Relaxed structures from a DFT study of the O vacancy at the threading mixed (a+c) dislocation in ZnO (P63mc)

They can include metastable forms and reference structures, such as a clean host or a free molecule. Learned potentials proposed many of the starting structures, and made any amorphous part.

The defect in the dipole's cell (O335Zn336, charge +1, net moment 1 μB), relaxed in r2SCAN:
671
Lattice="19.4025 -19.5811 2.2742 19.1206 19.5811 -3.3933 0 0 10.4225" pbc="T T T"
O 21.901 9.309 -1.966
O 17.119 12.09 -2.003
O 23.557 12.141 -1.997
O 20.354 12.11 -1.931
O 15.638 14.962 -1.945
Zn 28.357 7.514 -1.776
O 18.903 14.918 -1.824
O 22.134 14.94 -1.825
Zn 13.829 10.241 -1.635
Zn 26.73 10.272 -1.621
O 17.621 17.727 -1.615
O 20.848 17.729 -1.613
Zn 15.414 7.331 -1.505
Zn 26.88 4.772 -1.367
Zn 25.152 7.507 -1.431
Zn 17.03 10.196 -1.417
Zn 23.515 10.277 -1.394
Zn 15.487 13.046 -1.441
Zn 25.184 13.077 -1.413
Zn 18.694 7.412 -1.309
Zn 21.947 7.468 -1.283
Zn 20.281 10.234 -1.33
Zn 18.724 13.018 -1.298
Zn 21.963 13.054 -1.288
Zn 17.27 15.82 -1.179
Zn 20.513 4.667 -1.103
Zn 23.726 4.705 -1.146
Zn 20.521 15.834 -1.13
Zn 35.706 0.886 -0.99
Zn 32.467 1.197 -0.955
Zn 28.9 2.143 -1.034
Zn 25.728 1.97 -0.894
Zn 19.244 18.62 -0.901
Zn 19.365 1.899 -0.82
Zn 22.559 1.909 -0.827
O 32.951 4.838 -0.689
Zn 27.738 -0.714 -0.561
Zn 21.356 -0.891 -0.479
Zn 24.566 -0.871 -0.504
O 8.443 1.943 -0.52
O 11.653 1.882 -0.536
Zn 34.578 3.726 -0.451
O 7.205 4.707 -0.286
Zn 13.012 0.555 -0.221
O 31.818 -4.523 -0.07
Zn 26.667 -3.631 -0.107
O 10.543 4.619 -0.122
O 9.021 7.473 -0.069
Zn 3.626 0.924 0.021
Zn 6.833 0.939 0.005
Zn 10.022 0.881 -0.007
O 29.832 4.823 0.015
Zn 17.049 -3.743 0.148
O 10.693 10.303 0.094
Zn 28.429 -6.374 0.206
Zn 5.568 3.736 0.242
O 12.302 7.371 0.184
O 28.248 7.565 0.191
Zn 30.122 -3.658 0.337
Zn 8.821 3.713 0.307
O 26.656 10.318 0.347
Zn 31.582 4.217 0.403
O 13.955 4.393 0.356
Zn 7.352 6.538 0.443
O 13.877 10.267 0.36
Zn 31.669 -6.425 0.538
Zn 12.12 3.566 0.516
O 15.473 7.341 0.494
O 25.113 7.502 0.537
O 15.517 13.09 0.549
O 12.353 -4.72 0.632
O 26.846 4.724 0.6
Zn 10.586 6.458 0.615
Zn 29.921 6.695 0.617
O 17.059 10.219 0.571
O 20.28 10.249 0.65
O 23.479 10.298 0.579
O 25.12 13.133 0.56
Zn 15.593 -6.573 0.683
O 33.8 -1.775 0.662
O 30.6 -1.628 0.67
O 18.719 7.4 0.677
O 21.945 7.454 0.693
O 18.724 13.058 0.685
O 21.931 13.095 0.689
O 10.749 -7.479 0.794
O 17.253 4.54 0.778
O 23.741 4.655 0.828
Zn 12.231 9.257 0.821
Zn 28.328 9.42 0.81
O 17.268 15.882 0.81
Zn 33.391 -3.699 0.92
O 29.016 1.979 0.946
O 20.535 4.622 0.881
Zn 13.822 6.311 0.947
O 20.49 15.892 0.852
Zn 14.058 -3.923 1.037
O 35.693 0.975 0.992
O 32.417 1.143 1.033
Zn 13.835 12.143 1.006
O 25.817 1.866 1.086
Zn 26.766 6.622 1.08
Zn 15.414 9.237 1.089
Zn 25.12 9.372 1.122
O 19.204 18.688 1.08
O 7.593 -7.451 1.177
Zn 12.431 -6.582 1.214
O 9.299 -4.676 1.202
O 16.177 1.713 1.184
O 19.392 1.827 1.167
O 22.604 1.85 1.156
Zn 28.477 3.867 1.156
Zn 17.088 12.086 1.22
Zn 23.565 12.147 1.242
Zn 17.081 6.459 1.259
Zn 23.575 6.553 1.32
Zn 18.665 9.29 1.254
Zn 21.91 9.335 1.27
Zn 20.341 12.108 1.301
Zn 15.595 14.923 1.274
Zn 10.823 -9.327 1.394
Zn 35.44 -0.953 1.396
O 27.803 -0.908 1.403
Zn 32.259 -0.834 1.447
Zn 15.581 3.617 1.358
Zn 20.347 6.524 1.375
Zn 18.881 14.889 1.402
Zn 22.119 14.92 1.409
O 6.198 -4.62 1.461
O 11.331 -1.941 1.51
O 21.379 -0.959 1.504
O 24.6 -0.944 1.475
Zn 25.359 3.758 1.477
O 34.473 3.789 1.505
O 8.158 -1.81 1.648
O 14.935 -1.374 1.552
O 18.146 -1.023 1.561
Zn 18.902 3.721 1.556
Zn 22.159 3.74 1.58
Zn 17.605 17.667 1.608
Zn 20.827 17.689 1.615
Zn 9.255 -6.56 1.694
O 4.946 -1.818 1.742
O 12.971 0.588 1.735
Zn 10.951 -3.831 1.756
O 23.392 -3.739 1.808
Zn 27.48 1.033 1.786
Zn 30.763 1.854 1.839
Zn 34.12 1.866 1.772
O 20.165 -3.754 1.871
O 26.678 -3.726 1.883
Zn 17.833 0.902 1.927
Zn 21.009 0.947 1.901
Zn 24.224 0.964 1.864
O 20.109 -14.893 2.031
O 23.334 -14.879 1.956
O 21.922 -6.536 2.05
O 25.167 -6.514 2.046
O 3.644 0.97 2.003
O 6.86 0.994 1.984
O 10.04 0.96 1.966
O 21.89 -12.11 2.116
O 25.137 -12.091 2.091
O 23.574 -9.312 2.116
O 16.987 -3.878 2.109
Zn 7.823 -3.701 2.079
Zn 14.855 0.633 2.105
O 16.95 -14.847 2.243
O 20.346 -9.338 2.215
O 26.832 -9.3 2.167
O 18.713 -6.582 2.231
O 28.424 -6.503 2.192
Zn 4.627 -3.708 2.222
Zn 29.335 -1.888 2.207
Zn 22.996 -1.84 2.223
Zn 26.206 -1.816 2.212
O 5.589 3.787 2.227
O 31.376 3.753 2.225
Zn 19.812 -18.692 2.335
O 18.683 -12.098 2.286
O 29.989 -3.817 2.298
Zn 19.79 -1.853 2.278
Zn 13.054 -1.455 2.334
Zn 9.823 -0.968 2.337
O 8.862 3.785 2.297
Zn 16.598 -1.968 2.37
Zn 6.574 -0.912 2.42
O 7.374 6.582 2.426
Zn 21.746 -15.878 2.541
O 17.132 -9.315 2.483
O 31.707 -6.403 2.537
Zn 21.794 -4.636 2.543
Zn 25.017 -4.608 2.537
Zn 3.343 -0.929 2.469
O 12.201 3.675 2.52
O 15.51 -12.046 2.614
O 15.504 -6.538 2.648
Zn 33.1 4.652 2.606
O 10.627 6.503 2.603
O 29.856 6.565 2.581
Zn 18.564 -15.911 2.662
Zn 23.526 -13.056 2.682
Zn 23.552 -7.432 2.7
Zn 18.652 -4.683 2.712
Zn 28.255 -4.623 2.75
Zn 11.727 1.738 2.683
Zn 2.039 1.854 2.725
Zn 5.259 1.887 2.698
Zn 8.479 1.876 2.71
Zn 20.319 -13.08 2.774
Zn 21.986 -10.262 2.781
Zn 25.198 -10.236 2.752
Zn 20.365 -7.467 2.803
Zn 26.776 -7.421 2.761
O 12.269 9.276 2.818
O 28.263 9.346 2.776
Zn 28.432 -10.239 2.864
O 13.93 -9.295 2.902
O 13.859 -3.662 2.891
O 33.414 -3.623 2.923
Zn 7.22 4.676 2.938
Zn 17.152 -13.054 3.022
Zn 18.788 -10.259 2.965
Zn 30.032 -7.384 2.973
O 13.875 6.318 2.951
O 26.703 6.538 3.048
O 13.858 12.18 3.006
O 12.318 -12.033 3.112
Zn 17.183 -7.454 3.091
O 28.374 3.725 3.124
Zn 10.523 4.575 3.089
Zn 8.995 7.465 3.15
O 15.444 9.236 3.084
O 25.082 9.331 3.092
O 12.341 -6.496 3.183
Zn 15.518 -4.648 3.195
Zn 31.65 -4.509 3.174
O 17.112 6.426 3.248
O 18.678 9.276 3.238
O 21.899 9.308 3.246
O 17.103 12.103 3.211
O 23.554 12.14 3.214
Zn 15.613 -10.215 3.312
Zn 30.035 4.764 3.291
O 23.54 6.494 3.293
Zn 10.648 10.311 3.306
O 20.348 12.111 3.281
O 15.6 14.989 3.272
O 10.736 -9.265 3.362
O 35.408 -0.871 3.375
O 32.289 -0.687 3.409
O 15.645 3.542 3.364
O 25.292 3.673 3.448
O 20.343 6.48 3.355
Zn 12.235 7.362 3.393
Zn 28.355 7.52 3.441
O 18.89 14.921 3.389
O 22.13 14.94 3.387
Zn 14.027 -12.92 3.476
O 18.909 3.655 3.546
Zn 13.837 4.393 3.537
Zn 14.015 -7.449 3.55
O 22.127 3.667 3.561
Zn 13.818 10.264 3.577
Zn 26.728 10.274 3.591
O 17.623 17.728 3.594
O 20.848 17.727 3.598
O 9.167 -6.489 3.663
O 10.811 -3.696 3.72
O 30.589 1.356 3.719
Zn 15.41 7.34 3.707
Zn 12.415 -10.184 3.764
Zn 33.759 -1.867 3.837
O 24.143 0.873 3.844
O 27.35 0.93 3.758
O 34.165 2.038 3.75
Zn 26.883 4.764 3.84
Zn 25.152 7.504 3.779
Zn 17.025 10.205 3.794
Zn 23.514 10.276 3.817
Zn 15.471 13.065 3.77
Zn 25.182 13.077 3.799
Zn 12.52 -4.66 3.882
O 17.788 0.829 3.904
O 20.957 0.867 3.88
Zn 18.693 7.416 3.903
Zn 21.948 7.467 3.928
Zn 20.279 10.235 3.881
Zn 18.717 13.02 3.915
Zn 21.96 13.053 3.924
Zn 10.845 -7.428 4.041
Zn 17.21 4.597 3.987
Zn 17.254 15.823 4.034
O 7.733 -3.622 4.051
O 14.775 0.578 4.065
Zn 20.512 4.668 4.108
Zn 23.73 4.698 4.064
Zn 20.514 15.833 4.081
O 4.567 -3.644 4.199
O 22.929 -1.918 4.203
O 26.119 -1.906 4.192
O 29.246 -1.871 4.173
Zn 35.717 0.888 4.218
Zn 32.526 1.175 4.229
Zn 28.865 2.121 4.186
O 19.816 -18.635 4.318
O 16.597 -2.098 4.348
O 19.73 -1.932 4.257
O 12.967 -1.323 4.298
O 9.731 -0.875 4.324
Zn 25.733 1.94 4.3
Zn 19.247 18.621 4.31
Zn 7.631 -7.431 4.424
Zn 9.33 -4.703 4.45
O 3.288 -0.864 4.45
O 6.502 -0.836 4.402
Zn 30.587 -0.528 4.412
Zn 16.155 1.85 4.394
Zn 19.358 1.902 4.391
Zn 22.552 1.909 4.383
O 21.748 -15.83 4.521
O 21.731 -4.685 4.519
O 24.984 -4.651 4.521
O 32.897 4.753 4.544
O 18.534 -15.852 4.638
O 20.289 -13.044 4.749
O 23.526 -13.017 4.661
O 25.206 -10.21 4.734
O 23.531 -7.441 4.678
O 18.553 -4.751 4.68
Zn 6.193 -4.638 4.702
O 28.284 -4.59 4.742
Zn 21.332 -0.888 4.732
Zn 24.518 -0.875 4.711
Zn 27.652 -0.795 4.677
O 1.996 1.914 4.705
O 5.217 1.946 4.678
O 8.442 1.946 4.691
O 11.651 1.885 4.676
O 21.959 -10.246 4.756
O 20.302 -7.486 4.774
O 26.803 -7.403 4.751
Zn 11.248 -2.065 4.751
Zn 14.898 -1.298 4.782
Zn 18.116 -0.913 4.783
Zn 34.567 3.692 4.774
O 18.725 -10.261 4.935
O 28.463 -10.211 4.854
Zn 8.12 -1.862 4.879
O 7.205 4.712 4.926
O 17.078 -13.038 4.991
O 30.073 -7.36 4.977
Zn 23.345 -3.679 5.036
Zn 4.919 -1.855 4.973
Zn 13.01 0.557 4.99
Zn 18.226 -17.754 5.079
O 17.083 -7.504 5.058
Zn 20.152 -3.677 5.105
Zn 26.577 -3.641 5.106
O 10.543 4.624 5.09
O 9.022 7.484 5.143
Zn 23.371 -14.913 5.19
O 15.358 -4.762 5.15
O 31.674 -4.414 5.192
Zn 3.628 0.925 5.232
Zn 6.833 0.941 5.216
Zn 10.021 0.883 5.204
O 29.889 4.787 5.247
Zn 20.168 -14.938 5.27
Zn 25.144 -12.096 5.324
O 15.514 -10.268 5.278
Zn 21.92 -6.492 5.286
Zn 25.141 -6.475 5.274
Zn 29.871 -3.55 5.299
O 10.692 10.329 5.304
O 13.893 -13.052 5.435
Zn 21.923 -12.12 5.354
Zn 23.578 -9.294 5.351
Zn 26.813 -9.278 5.401
Zn 17.042 -3.742 5.36
O 12.299 7.382 5.396
O 28.269 7.549 5.406
Zn 17.027 -14.934 5.479
Zn 18.74 -12.128 5.528
Zn 20.376 -9.324 5.457
O 13.905 -7.507 5.515
Zn 18.744 -6.534 5.477
Zn 28.38 -6.441 5.454
Zn 5.568 3.738 5.453
Zn 8.82 3.716 5.518
O 13.954 4.398 5.567
O 13.864 10.298 5.57
O 26.662 10.312 5.559
O 12.325 -10.252 5.728
Zn 17.191 -9.338 5.731
Zn 31.622 -6.364 5.738
Zn 12.119 3.569 5.728
Zn 31.578 3.981 5.659
Zn 7.354 6.543 5.655
O 15.468 7.353 5.705
O 25.114 7.505 5.747
O 12.353 -4.719 5.844
O 33.788 -1.723 5.838
O 26.848 4.734 5.805
Zn 10.586 6.464 5.826
Zn 29.945 6.662 5.83
O 17.053 10.227 5.781
O 23.479 10.299 5.79
O 15.505 13.105 5.757
O 25.121 13.13 5.772
Zn 15.584 -12.123 5.874
Zn 15.589 -6.571 5.894
O 18.716 7.404 5.888
O 21.943 7.457 5.904
O 20.276 10.251 5.861
O 18.718 13.06 5.897
O 21.929 13.095 5.9
O 10.749 -7.478 6.005
O 17.249 4.544 5.989
O 23.733 4.664 6.037
Zn 12.228 9.27 6.032
Zn 28.335 9.408 6.019
O 17.261 15.887 6.021
Zn 14.015 -9.342 6.149
Zn 33.345 -3.65 6.105
O 28.952 2.009 6.145
O 20.53 4.625 6.092
O 20.486 15.892 6.063
O 35.719 0.995 6.206
O 32.552 1.349 6.192
Zn 13.82 6.317 6.157
Zn 13.808 12.185 6.202
Zn 14.056 -3.916 6.252
O 25.773 1.886 6.28
Zn 26.77 6.628 6.289
Zn 15.403 9.254 6.295
Zn 25.12 9.375 6.334
O 19.205 18.69 6.29
Zn 12.43 -12.089 6.35
O 7.591 -7.45 6.389
Zn 12.431 -6.58 6.426
O 9.297 -4.677 6.413
O 30.593 -0.51 6.351
O 16.174 1.715 6.395
O 19.383 1.828 6.378
O 22.586 1.854 6.366
Zn 28.484 3.887 6.37
Zn 17.075 12.095 6.43
Zn 17.076 6.466 6.469
Zn 23.574 6.56 6.53
Zn 18.659 9.296 6.465
Zn 21.907 9.338 6.481
Zn 20.336 12.111 6.512
Zn 23.563 12.148 6.453
Zn 15.575 14.938 6.477
Zn 10.824 -9.327 6.607
O 27.663 -0.851 6.647
Zn 35.458 -0.936 6.598
Zn 15.58 3.62 6.569
Zn 20.344 6.527 6.585
Zn 18.874 14.892 6.611
Zn 22.116 14.921 6.619
O 6.196 -4.62 6.673
O 11.329 -1.941 6.722
O 21.359 -0.96 6.717
O 24.556 -0.939 6.694
Zn 25.355 3.775 6.682
O 34.507 3.85 6.732
O 14.929 -1.38 6.762
O 18.135 -1.025 6.773
Zn 32.472 -0.646 6.751
Zn 18.898 3.723 6.767
Zn 22.155 3.745 6.792
Zn 17.607 17.669 6.821
Zn 20.827 17.689 6.827
Zn 9.254 -6.561 6.906
O 8.157 -1.811 6.86
O 12.969 0.588 6.946
Zn 10.95 -3.831 6.967
O 23.384 -3.742 7.023
O 4.946 -1.819 6.954
Zn 27.427 1.083 6.996
Zn 30.69 1.536 6.967
Zn 34.198 1.939 7.041
O 18.189 -17.678 7.057
O 20.158 -3.758 7.084
O 26.653 -3.704 7.104
Zn 17.827 0.902 7.14
Zn 20.998 0.948 7.114
Zn 24.205 0.971 7.08
O 20.105 -14.893 7.243
O 23.334 -14.875 7.169
O 3.649 0.969 7.214
O 6.861 0.993 7.196
O 10.04 0.96 7.177
O 21.888 -12.11 7.328
O 25.141 -12.081 7.306
O 23.575 -9.312 7.329
O 21.92 -6.541 7.262
O 25.169 -6.51 7.258
O 16.983 -3.881 7.322
Zn 7.821 -3.702 7.29
Zn 29.331 -1.591 7.313
Zn 14.854 0.632 7.314
O 16.927 -14.863 7.447
O 20.341 -9.345 7.427
O 26.842 -9.267 7.389
O 18.707 -6.59 7.444
O 28.444 -6.406 7.446
Zn 4.624 -3.708 7.433
O 29.948 -3.465 7.369
Zn 22.967 -1.845 7.438
Zn 26.149 -1.816 7.447
O 5.592 3.788 7.438
Zn 19.819 -18.692 7.545
O 18.671 -12.107 7.496
Zn 19.776 -1.858 7.492
Zn 13.05 -1.452 7.547
Zn 9.821 -0.967 7.549
O 31.374 3.665 7.511
O 8.862 3.786 7.508
Zn 16.59 -1.972 7.584
Zn 6.573 -0.912 7.631
O 7.376 6.586 7.637
O 17.12 -9.332 7.697
O 31.673 -6.317 7.736
Zn 3.343 -0.929 7.68
O 12.201 3.674 7.732
Zn 21.745 -15.875 7.751
O 15.482 -12.081 7.836
Zn 21.788 -4.641 7.754
Zn 25.014 -4.61 7.752
Zn 33.056 4.659 7.789
O 10.626 6.503 7.814
O 29.858 6.557 7.796
Zn 18.555 -15.909 7.868
Zn 23.528 -13.051 7.893
Zn 23.554 -7.432 7.91
O 15.502 -6.545 7.859
Zn 18.647 -4.691 7.923
Zn 28.323 -4.484 7.919
Zn 11.726 1.739 7.894
Zn 2.049 1.857 7.938
Zn 5.261 1.889 7.91
Zn 8.479 1.877 7.922
Zn 20.314 -13.079 7.985
Zn 21.986 -10.262 7.992
Zn 25.208 -10.221 7.964
Zn 20.362 -7.473 8.014
Zn 26.797 -7.379 7.974
O 12.269 9.272 8.028
O 28.264 9.343 7.985
Zn 28.437 -10.227 8.075
O 13.927 -9.302 8.114
O 13.86 -3.667 8.107
O 33.411 -3.583 8.103
Zn 7.221 4.68 8.15
Zn 17.14 -13.07 8.231
Zn 18.782 -10.268 8.175
Zn 30.036 -7.361 8.188
O 13.875 6.314 8.161
O 13.895 12.142 8.2
O 12.319 -12.041 8.314
Zn 17.176 -7.468 8.301
Zn 31.618 -4.411 8.327
O 28.358 3.728 8.34
Zn 10.523 4.576 8.3
O 26.7 6.542 8.258
O 15.455 9.222 8.29
O 25.083 9.333 8.303
O 12.341 -6.5 8.394
Zn 15.516 -4.657 8.407
Zn 8.996 7.472 8.361
O 18.683 9.271 8.448
Zn 15.6 -10.244 8.522
Zn 30.037 4.736 8.466
O 17.116 6.42 8.458
O 23.539 6.499 8.504
Zn 10.65 10.311 8.521
O 10.74 -9.271 8.574
O 35.415 -0.866 8.576
O 15.646 3.539 8.576
O 20.345 6.478 8.566
Zn 12.235 7.358 8.603
Zn 13.991 -12.994 8.678
O 32.355 -0.661 8.702
O 25.287 3.686 8.656
Zn 13.838 4.39 8.748
Zn 14.013 -7.457 8.762
O 18.912 3.652 8.757
O 22.128 3.666 8.774
O 9.168 -6.491 8.874
O 10.811 -3.697 8.932
O 30.552 1.26 8.934
Zn 12.416 -10.2 8.977
O 27.351 0.99 8.981
O 34.133 2.047 9.024
Zn 12.517 -4.665 9.093
Zn 33.788 -1.88 9.099
O 17.794 0.828 9.117
O 20.966 0.865 9.095
O 24.16 0.878 9.063
Zn 17.212 4.593 9.199
Zn 10.845 -7.433 9.251
O 7.733 -3.623 9.263
O 14.778 0.576 9.275
O 4.567 -3.645 9.41
O 22.972 -1.909 9.42
O 26.232 -1.866 9.434
Zn 30.497 -0.67 9.42
O 19.829 -18.636 9.528
O 19.748 -1.93 9.471
O 12.97 -1.325 9.512
O 9.733 -0.877 9.536
Zn 7.633 -7.436 9.635
O 16.604 -2.097 9.561
O 6.502 -0.838 9.613
Zn 16.159 1.847 9.605
O 21.756 -15.827 9.732
Zn 9.33 -4.705 9.661
O 21.756 -4.675 9.731
O 25.048 -4.62 9.741
O 3.288 -0.865 9.661
O 18.548 -15.841 9.845
O 23.534 -13.009 9.872
O 25.221 -10.19 9.945
O 23.552 -7.423 9.889
O 18.564 -4.747 9.891
Zn 6.192 -4.639 9.913
O 28.47 -4.449 9.94
O 1.992 1.913 9.917
O 5.216 1.943 9.89
O 20.298 -13.036 9.96
O 21.97 -10.236 9.967
O 20.313 -7.477 9.984
O 26.841 -7.354 9.962
Zn 11.25 -2.066 9.962
Zn 14.903 -1.299 9.995
Zn 18.127 -0.915 9.995
O 18.735 -10.248 10.144
O 28.465 -10.205 10.062
Zn 8.121 -1.864 10.09
O 17.093 -13.012 10.198
O 30.094 -7.362 10.185
Zn 23.378 -3.678 10.246
Zn 4.919 -1.856 10.184
Zn 18.252 -17.743 10.292
O 17.089 -7.499 10.268
Zn 20.166 -3.677 10.315
Zn 23.378 -14.906 10.4
O 15.365 -4.764 10.362
Zn 20.181 -14.93 10.48
Zn 25.151 -12.081 10.532
O 15.518 -10.26 10.487
Zn 21.932 -6.485 10.497
Zn 25.16 -6.456 10.488
O 13.89 -13.038 10.64
Zn 21.931 -12.111 10.565
Zn 23.588 -9.281 10.561
Zn 26.829 -9.245 10.604
Zn 17.06 -14.901 10.699
Zn 18.754 -12.113 10.74
Zn 20.385 -9.315 10.668
O 13.907 -7.506 10.727
Zn 18.75 -6.531 10.687
O 12.326 -10.253 10.943
Zn 17.194 -9.335 10.938
Zn 15.582 -12.12 11.072
Zn 14.016 -9.343 11.359
Zn 12.427 -12.091 11.566
O 18.179 -17.675 12.271
